Computed values

We ran GGA-PBEsol on P substituting for S in Zn2SSe [P63mc] (12.5% P) and found that its cell parameter a is 3.876 Å, its lattice parameter c is 12.79 Å, its average distance from the impurity site to the 4 nearest atoms is 2.296 Å and its relative change in mean atomic volume is 0.008 %. We ran MACE-MPA-0+D3(BJ) (machine-learned potential) on neutral V_Zn in ZnLaPO [P4/nmm, tetragonal] (biaxially strained by -2.4% in the (001) plane (ordered-cell indices), supercell of 32 atoms, chemical potentials of the pure elements) and found that its E_f is 1.0 eV. When Mo2WTaS8 [P3m1, trigonal] is calculated with GFN1-xTB (tight binding) (remark: doubtful: it relaxed to a cell whose proportions differ from the given one's by over 8%), the bulk modulus is 58 GPa. We ran GGA-PBE on the (010) face of TaTiSi4 [Amm2, orthorhombic] (3.6 Å slab) and found that its average nearest-neighbour interatomic distance is 2.473 Å, its slab thickness between the outermost nuclei is 3.413 Å and its minimum distance between any two atoms is 2.366 Å. We ran r²SCAN on neutral V_W (next to 5 S and 1 Te) in a sheet of W3S5Te (27-atom supercell, referenced to the pure elements) (remark: doubtful: it includes the strain energy of another functional's geometry) and found that its E_f is 6.0 eV. We ran GGA-PBEsol on ordered ZnSe0.6Te0.4 [Imm2, orthorhombic] and found that its E_f is -0.5 eV/atom. When Al2CuCoRu2 [Cmmm, orthorhombic] is calculated with r²SCAN, the net magnetic moment μ is 0.3 μB/atom. We ran rev-vdW-DF2 on ordered WS1.5Se0.5 [Cm, monoclinic] and found that its volume per atom is 19 Å^3/atom.